Compound	Case	Functional	Remark	Energy of the heaped or upright form less the flat-lying form [eV]
4-atom antimony cluster on the (0001) surface of ruthenium	unreacted adsorbed state	r2SCAN+rVV10	this method missed its lab check; a larger cell may hold a lower, longer shape	3.45
a 3-atom Ni cluster on monolayer WSe2	unreacted with the surface	r2SCAN+rVV10	this method missed its lab check; rests on an intact structure that is metastable against reacting with the surface; the flat form isn't level	0.52